{"formula": "Si", "sg": "Fd-3m", "case": "recoiling Si atom, bonded to 4 Si, 144-atom cell at 0 K, kicked along [-0.04 -0.73 1], 35° from pointing at a bonded neighbour, on a line that passes 0.6 Å from the Si atom 3.8 Å ahead, one trajectory after a recoil of 27.1 eV", "xc": "r2SCAN molecular dynamics", "ΔE_pot at 37.71 fs (relative to the pristine crystal) [eV]": 13.57, "ΔE_pot at 54.8 fs (relative to the pristine crystal) [eV]": 17.65, "ΔE_pot at 84.35 fs (relative to the pristine crystal) [eV]": 22.05}